Computed values

| Formula | Symmetry | System | Method | Remark | Result |
|---|---|---|---|---|---|
| InGaZnO4 in a low-density amorphous state at 5.53 g/cm³ | - | Ga atom (with a share of the trapped electrons; neighbours O at 1.87, 1.91 and 1.92 Å; nearest metal Zn at 2.49 Å; 1.89 Å from the defect) at an O vacancy holding one H (charge -1; as H on metal; the missing O was bonded to 1 Ga and 2 Zn; nearest metals Zn at 1.2 Å, Zn at 1.8 Å, Ga at 1.9 Å, Zn at 3.3 Å and Ga at 3.8 Å) | r2SCAN | such values missed their lab check; a learned potential made the glass; it may ionize in a larger cell; metals trap two of the electrons, and in HSE06 such forms are almost never as stable as charge +1 | ⁷¹Ga quadrupolar coupling constant C_Q -19.3 MHz; ηQ 0.21 |
| bare TiSi2 (001) substrate (C54 phase) | - | Br atom (bonded to Ti of the surface; one of 2 alike) of reacted Br2 (split into 2 × Br (on Ti)), 0.64 nm⁻² coverage | RPBE ΔSCF on r²SCAN+rVV10 geometries | not checked against measurements; the thin slab distorts; the surface is metastable, as it has a lower form; other products may be lower | Br 3d5/2 XPS BE shift (ref. Br bonded to Br in Br2 gas, adsorbate-free surface WF added) -5.22 eV |
| F at the Σ17(410)[001] STGB in fcc Cu | - | replacing Cu at the most compressed boundary site, coverage of one solute atom per 0.79 nm² | r2SCAN | this method missed its lab check | E_seg vs. substitutional solute in bulk Cu (E_seg < 0: segregation favored) -0.72 eV |
| cubic diamond (C) | - | W_C defect, charge +1, spin 1/2, about D2d symmetry, nucleus: W with 12 C at 1.86 to 2.60 Å, part of the defect and with the most spin | DD-PBE0 on HSE06 geometries | - | ∫(ρ↑ − ρ↓) dV over the atom's Voronoi cell 0.686 electrons |
| bixbyite In2O3 | Ia-3 | Mo_In–H_i center, 6-coordinate In site, mean In–O bond length 2.19 Å, spin-only moments 1 μB (charge +3) and 2 μB (charge +2) | DD-r²SCAN | the pair isn't bound at some charges | mass-weighted lattice relaxation ΔQ between the +3 and +2 charge states 2.04 amu^½ Å; maximum displacement of any atom between the q = +3 and q = +2 geometries 0.19 Å |
| the reaction H2O* → OH* + H* on Mo(321) precovered with 2.4 (Cp) per nm² | - | 1.67 nm² cell | RPBE//rev-vdW-DF2 | not checked against measurements; the layer rearranges into a lower form than its reference; the layer has a lower arrangement that the search missed | reaction energy with each species adsorbed separately -1.70 eV |
| Ir(CH2CHCH2)(CO)3* dissociation to Ir(CH2CHCH)(CO)3* + H* on O/Ir(211) with 7.7 O atoms/nm² | - | cell cross-section 1.82 nm^2 | optB88-vdW//rev-vdW-DF2 | the same calculation in rev-vdW-DF2 missed its lab check on clean surfaces' barriers; an adsorbed state may be short-lived; it may split as it lands; a lower path, on which other bonds change too, may exist; the path may rise further; only an estimate, as no saddle converged | activation barrier relative to the adsorbed reactant 0.96 eV |
| INT1 of neutral hydrolysis of the Si-N bond in the Si₃N₄ cluster model SiF3-NHSiH3 in water | - | 2 further explicit waters, in pure water, associative path; at this point: adduct | B3LYP-D4/C-PCM | - | silicon–nitrogen separation along the bond to the leaving group 1.712 Å; length of the new Si-O bond 1.740 Å; angle between the newly formed bond and the leaving-group bond 124 degrees |
| Sn at the coincidence interface of Cu(111) with two sheets of 2H-MoS2 | - | one solute atom per 1.04 nm², matched at 19:12 surface cells, rotated by 6.6°, MoS2 strained by -0.2% and -0.2% | rev-vdW-DF2 | not checked against measurements; an idealized interface, with no sites tried inside the MoS2 | min E_seg vs. substitutional solute in bulk Cu (E_seg < 0: segregation favored) -0.04 eV |
| SiO2(101) (α-cristobalite, 4.9 single silanols/nm²) | - | reaction O-Al(NMe2)2* + H2O → O-Al(NMe2)(OH)* + HNMe2 (co-reactant's ligand exchange; following O-H* + Al(NMe2)3 → O-Al(NMe2)2* + HNMe2; the grafted Al is bonded to one O and one OH of the surface), slab area 1.63 nm² per cell | RPBE//r²SCAN+rVV10 | not checked against measurements; includes a rearrangement after desorption; other bonds change too | energy cost of releasing the product molecule from the surface into the gas phase -0.96 eV |
| Si etch reaction in which HF2⁻(aq) accompanied by NH4⁺(aq) cleaves the Si-Si bond of the model cluster SiH(SiH3)(OH)-SiH3 | - | associative mechanism, 3 additional explicit waters, preformed etchant complex at 1 mol/L | PBE0-D3(BJ)/SMD//B3LYP-D4 | this method missed its lab check; the change with temperature is unreliable | log10 of the reaction rate per bond in 1/s from the Eyring equation at 80 °C with the preassociated etchant complex at 1 M -0.8 |
| the aqueous cleavage of the In-O bond of InCl2(H2O)-OIn(OH)2(H2O) (a cluster model of In2O3) by HF | - | 3 further explicit waters, etchant at 1 mol/L, a path on which the metal first binds the new group | LC-ωPBE-D3(BJ)/SMD//B3LYP-D4 | this method missed its lab check; includes the metal's uptake of water; the metal may hold too few waters; forms with a further bridge, which can be much lower, were left out | relative Gibbs energy of the pre-reactive complex (25 °C, separated reactants as zero) -48.6 kJ mol⁻¹; Gibbs energy of activation Δ‡G for TS1 measured from the isolated reactants (formation of the In-F bond, 25 °C) -22.7 kJ mol⁻¹; intermediate free energy referenced to the free reactants (bond not yet broken, entering group other than water bonded to the metal, 25 °C) -64.8 kJ mol⁻¹; relative free energy of TS2 at 25 °C (In-O cleavage, separated reactants taken as zero) -31.6 kJ mol⁻¹; relative Gibbs energy of the post-reaction complex (25 °C, separated reactants as zero) -45.2 kJ mol⁻¹ |
| beta-Si3N4 | P63/m | C on N's site next to Si on N's site, in its lowest form at each charge | r2SCAN | the pair may not be bound; not checked against measurements | minimum principal component of the elastic dipole tensor, charge state -2, Fermi level at the valence band maximum (positive for expansion) 5.7 eV; intermediate principal double-force moment of the defect (elastic dipole, positive = expansive), charge -2, Fermi level at the top of the valence band 31.8 eV; largest principal value of the elastic dipole tensor in charge state -2 with the Fermi level at the VBM (positive for lattice expansion) 39.6 eV |
| diamond-cubic Ge | - | Au_Ge defect, at the measured lattice, charge -2, spin 1/2, about Cs symmetry, nucleus: Ge with 4 Ge at 2.45 to 2.46 Å, 2.45 Å from the atom with the most spin, mean of 2 alike | HSE06 | sensitive to the k-mesh; the isotropic part lacks core polarization | principal HFCC A(⁷³Ge), smallest in magnitude -7.16 MHz; germanium-73 hyperfine tensor eigenvalue with the middle absolute value -7.75 MHz; ⁷³Ge principal hyperfine coupling constant (largest in magnitude) -11.7 MHz |
| ZrSiO4 | I41/amd | Y on Zr's site, charge 0, spin 1/2, about C1 symmetry, nucleus: Y with 8 O at 2.22 to 2.39 Å, part of the defect, 4.83 Å from the atom with the most spin | DD-PBE0 on HSE06 geometries | the defect's images may have set the spin's place | ∫(ρ↑ − ρ↓) dV over the atom's Voronoi cell 0.002 electrons |
| Mg/Sn co-doped zinc-blende GaN (16.7% Mg and 16.7% Sn, as fractions of cation sites) | - | stress-free, Ga32Mg8Sn8N48 SQS supercell, one configuration | r2SCAN | not checked against measurements | lattice parameter a 4.604 Å |
| bare Rh(111) surface | - | band of the in-plane vibration of H bonded to three Rh (the lower in wavenumber of 2 such; one mode per cell) at the reacting site before the step F* + H* → HF (earlier: HF dissociates at a bond to H), supercell cross-section 1.0 nm² | PBEsol | such values missed their lab check in r2SCAN+rVV10 | harmonic frequency ω 780 cm⁻¹ |
| cubic BN | F-43m | S_N–Vac_N center, charge +1, spin 1/2, about Cs symmetry, nucleus: N with 4 B at 1.55 to 1.58 Å, 3.14 Å from the atom with the most spin, mean of 2 alike | PBEsol on HSE06 geometries | a lower, rearranged state exists | isotropic part of the nitrogen-14 hyperfine tensor 11.4 MHz; ¹⁴N anisotropic hyperfine constant b (A∥ = a + 2b) 0.97 MHz; ∫(ρ↑ − ρ↓) dV over the atom's Voronoi cell 0.016 electrons |
| homogeneous gas-phase protolytic reaction between Ga(C2H5)3 and CH3CH2OH producing Ga(CH3CH2O)(C2H5)2 and C2H6 | - | - | PW6B95-D3(BJ)//ωB97X-D3(BJ) | - | H(products) − H(reactants) at 298 K -97.8 kJ mol⁻¹ |
| product-complex minimum on the gas-phase potential energy surface for the protolysis Ta(CH3O)5 + HI → Ta(CH3O)4I + CH3OH | - | S = 0 | PBE0-D3(BJ)//ωB97X-D3(BJ) | not checked against measurements | ΔH(298 K) relative to separated reactants -98.2 kJ mol⁻¹ |
| P substituting for Al at the coincidence interface of Al3Sc(111) with Ti-terminated TiN(111) | - | one solute atom per 0.87 nm², matched at 1:4 surface cells, rotated by 0°, TiN strained by -3.4% and -3.4% | r2SCAN | this method missed its lab check; an idealized interface, with no sites tried inside the TiN; the conductor would break within itself first | Rice-Wang change in cleavage work per impurity atom (negative when embrittling), impurity left on the Al3Sc side of the cleaved interface -0.58 eV; change in interfacial work of separation ΔW_sep per area, solute on the Al3Sc side after fracture -0.11 J/m^2 |
| amorphous Al2O3 film on amorphous InGaZnO4 | - | In atom (bonded to 5 O at 2.08 to 2.44 Å; 2.4 Å from the defect's centre; 6.0 Å into the amorphous InGaZnO4 from the other interface) at an O vacancy with added F (charge +1; 6.0 Å into the amorphous InGaZnO4 from the interface) in a stack | r²SCAN ΔSCF on HSE06 geometries | atoms' shifts narrowly missed their lab check; one small model of the interface; includes a wider rearrangement of the stack | ΔBE (In 3d, same atom, with defect minus without) 0.31 eV |
| zinc-blende GaAs | - | Sn_Ga–Vac_As center, charge 0, atom: As with 3 Ga at 2.43 to 2.45 Å and 1 Sn at 2.68 Å, 2.7 Å from the defect | HSE06 ΔSCF on r²SCAN geometries | such values missed their lab check; one k-point can split like atoms by about 0.3 eV | binding-energy shift of the As 3d photoemission peak from its position in the defect-free material -0.18 eV |
| tetragonal MoSi2 | I4/mmm | In_i defect | PBEsol on r²SCAN geometries | not checked against measurements; may not be converged with the cell's size; a lower, disordered structure isn't counted; it pushes an atom of Si off its site | dissolution energy of In, referenced to bulk In 7.24 eV |